{"formula": "atomic O adsorbed on hydroxylated tetragonal SrTiO3(001), SrO-ended, with 3.3 OH that bridge two Sr and 3.3 lattice OH per nm²", "case": "coverage of 0.83 × 10¹⁴ cm⁻²", "xc": "r²SCAN+rVV10", "remark": "the real surface's reconstruction is left out; the surface is metastable, as it has a lower form; a bond of the surface opens", "shortest bond length between an O atom of the adsorbate and an Sr atom of the surface [Å]": 2.45, "shortest bond from adsorbed O to substrate O [Å]": 1.48}